DFT results

Crystal & Space group & Case & Method & Remark & Energy relative to the P-6m2 order [meV/atom] \\
\hline
Mo2SSe3 & P3m1 & - & PET-OMAD-S (machine-learned potential) & doubtful: it includes the strain energy of another functional's geometry & -2.543 \\
ordered GaSe$_{0.5}$S$_{0.5}$ & P3m1 & - & rev-vdW-DF2 & doubtful: it includes the strain energy of another functional's geometry & 0.042 \\
NiCu & Pmmn & - & LAK & doubtful: it includes the strain energy of another functional's geometry & -14.12 \\
HfMo$_{2}$N$_{3}$ & P6$_{3}$/mmc & - & WC & doubtful: it includes the strain energy of another functional's geometry & -20.02 \\
ordered Hf$_{0.5}$Zr$_{0.5}$N & Pmmn & - & DFT-LDA & doubtful: it includes the strain energy of another functional's geometry & -0.945 \\
MoSSe & P$\bar{3}$m1 & - & MACE-MPA-0+D3(BJ) (machine-learned potential) & - & 7.638 \\
WSSe & P$\bar{3}$m1 & P$\bar{3}$m1-ordered, unlike-pair fraction 0% & PBE0 & doubtful: it includes the strain energy of another functional's geometry & -0.199 \\